Q: What does rev-vdW-DF2 with HSE06 band edges give for Er on Si's site in 4H-SiC (space group P63mc) (on the 2a site with 4 C neighbours at a mean 1.88 Å, with the pure elements as reservoirs) (remark: not converged with the cell's size; the guest's 4f shell is frozen; not checked against measurements)?
A: The formation energy with Fermi level in mid gap is 3.38 eV and the most stable charge with Fermi level in mid gap is -1 e.

Q: What does rev-vdW-DF2 with HSE06 band edges give for germanium-site cadmium (Cd_Ge) in zinc-blende GeSi (each chemical potential set to the energy per atom of the pure element) (remark: not checked against measurements)?
A: The formation energy with Fermi level in mid gap is 2.15 eV and the most stable charge with Fermi level in mid gap is -1 e.

Task: estimate the rev-vdW-DF2 with HSE06 band edges result for indium-site magnesium (Mg_In) in In3AlAs4 (space group P-43m) (ordered alloy, chemical potentials referenced to the elemental phases) (remark: not checked against measurements).
Answer: formation energy with Fermi level in mid gap -0.28 eV and most stable charge with Fermi level in mid gap -1 e

Task: estimate the rev-vdW-DF2 with HSE06 band edges result for barium-site silicon (Si_Ba) in tetragonal perovskite BaTiO3 (each chemical potential set to the energy per atom of the pure element) (remark: the perfect host is probably unstable at 0 K; not checked against measurements).
Answer: formation energy with Fermi level in mid gap 2.42 eV and most stable charge with Fermi level in mid gap 2 e

Task: estimate the rev-vdW-DF2 with HSE06 band edges result for Mo on Zr's site in ZrO2 (space group Pca21) (with the pure elements as reservoirs) (remark: not checked against measurements).
Answer: formation energy with Fermi level in mid gap 5.59 eV and most stable charge with Fermi level in mid gap 1 e

Task: estimate the HSE06 result for zirconium-site carbon (C_Zr) in HfZrO4 (space group P21) (ordered alloy, chemical potentials referenced to the elemental phases) (remark: a hybrid suits this metal reservoir poorly; not checked against measurements).
Answer: formation energy with Fermi level in mid gap 8.89 eV, most stable charge with Fermi level in mid gap 0.00 e, formation energy with Fermi level at valence band top (charge +4) 5.47 eV, formation energy with Fermi level at valence band top (charge +2) 6.97 eV, formation energy with Fermi level at valence band top (charge 0) 8.89 eV and formation energy with Fermi level at valence band top (charge -2) 17.43 eV

Q: What does HSE06 give for aluminum-site cobalt (Co_Al) in wurtzite AlN (space group P63mc) (each chemical potential set to the energy per atom of the pure element) (remark: a hybrid suits this metal reservoir poorly; not checked against measurements)?
A: The formation energy with Fermi level in mid gap is 3.29 eV, the most stable charge with Fermi level in mid gap is -1 e, the formation energy with Fermi level at valence band top (charge +1) is 3.42 eV, the formation energy with Fermi level at valence band top (charge 0) is 3.99 eV, the formation energy with Fermi level at valence band top (charge -1) is 6.09 eV and the formation energy with Fermi level at valence band top (charge -2) is 11.60 eV.

Task: estimate the HSE06 result for hafnium-site beryllium (Be_Hf) in ferroelectric orthorhombic HfO2 (each chemical potential set to the energy per atom of the pure element) (remark: a hybrid suits this metal reservoir poorly; not checked against measurements).
Answer: formation energy with Fermi level in mid gap 5.33 eV, most stable charge with Fermi level in mid gap -2 e, formation energy with Fermi level at valence band top (charge 0) 8.21 eV and formation energy with Fermi level at valence band top (charge -2) 11.41 eV